Br1 H3 Sr2 (P-3m1) was studied in r2SCAN+D3(BJ), where its static k value equals 10.1.

Ge3 Pb1 (R3m) was studied in PBEsol, where its electronic density of states near the Fermi level (within about 0.2 eV) equals 0.135 states/eV per atom, its Voigt–Reuss–Hill shear modulus equals 27.17 GPa, its VRH Young's modulus equals 69.27 GPa, its elastic stiffness constant C$_{11}$ equals 90.25 GPa, its elastic stiffness constant C$_{12}$ equals 32.78 GPa and its elastic stiffness constant C$_{13}$ equals 28.82 GPa.